Calculations on a neutral O vacancy (site 2 of 5) in Y3WO7 [C2221] (44-atom cell) with PBEsol yield an electronic density of states near the Fermi level (within about 0.4 eV) of 0.053 states/eV per atom.
With r2SCAN, we obtain for Mg3In [P63/mmc] an electronic density of states near the Fermi level (within about 0.4 eV) of 0.397 states/eV per atom.
With PBEsol, we obtain for the point defect Fe_Ni in Ni1 Rh2 Ti1 [P4/mmm] (1 out of 8) an electronic density of states near the Fermi level (within about 0.4 eV) of 0.885 states/eV per atom, a DOS spin polarization near EF of -0.54 % and a max. atomic spin moment ms of 2.129 μB.
Calculations on Y substituting for La (11-fold site) in La2CoGe2 [C2/m] (1 in 12) with AM05 yield an electronic density of states near the Fermi level (within about 0.4 eV) of 0.842 states/eV per atom.
Calculations on the neutral point defect v_C in C1 F2 Ti2 [P-3m1] (35-atom simulation cell) with HSE03 yield an electronic density of states near the Fermi level (within about 0.4 eV) of 0.372 states/eV per atom.
With PBEsol, we obtain for Al1 Fe19 Si12 [Amm2] an electronic density of states near the Fermi level (within about 0.4 eV) of 0.843 states/eV per atom, a DOS spin polarization near EF of -29.26 % and a max. atomic spin moment ms of 1.773 μB.
Calculations on the point defect W_Cu (next to 4 Al and 4 Cu) in β1-Cu3Al (1 out of 24) with OFR2 yield an electronic density of states near the Fermi level (within about 0.4 eV) of 0.366 states/eV per atom.
With BEEF-vdW, we obtain for WIrO6 [Fm-3m] an electronic density of states near the Fermi level (within about 0.4 eV) of 0.528 states/eV per atom.
With r2SCAN, we obtain for the point defect Li_Cu (site 5 of 6) in Al3 Co1 Cu6 [P3m1] (x_Li = 16.7%) an electronic density of states near the Fermi level (within about 0.4 eV) of 0.323 states/eV per atom, a DOS spin polarization near EF of -16.99 %, a total magnetic moment per cell of 1.373 μB and a max. atomic spin moment ms of 1.478 μB.
With PBEsol, we obtain for As1 Hf2 Ni9 [P4/mmm] an electronic density of states near the Fermi level (within about 0.4 eV) of 0.434 states/eV per atom.
Calculations on the point defect Ga_Pt (site 3 of 5) in Cu5 Pt7 [C2] (1 out of 21) with PBEsol yield an electronic density of states near the Fermi level (within about 0.4 eV) of 0.833 states/eV per atom.
With BEEF-vdW, we obtain for the point defect Ni_Pd in B1 Pd2 [Pnnm] (x_Ni = 12.5%) an electronic density of states near the Fermi level (within about 0.4 eV) of 0.288 states/eV per atom.
With r2SCAN, we obtain for Br4 Cl4 Cu2 In3 Tl1 [Amm2] an electronic density of states near the Fermi level (within about 0.4 eV) of 0.450 states/eV per atom.
With r2SCAN+SOC, we obtain for Sb3 Sn1 Te4 Y8 [R-3m] an electronic density of states near the Fermi level (within about 0.4 eV) of 0.335 states/eV per atom.
With r2SCAN, we obtain for the neutral point defect Va_Ta (site 1 of 2) in C5 Ta3 V2 [R-3m] (40-atom simulation cell) an electronic density of states near the Fermi level (within about 0.4 eV) of 0.339 states/eV per atom.
With HSE06, we obtain for a neutral Ag-on-Au antisite (next to 1 Ag, 1 Pd and 6 Sn) in Pd3Au4AgSn8 [P-3m1] (48-atom cell) an electronic density of states near the Fermi level (within about 0.4 eV) of 0.295 states/eV per atom.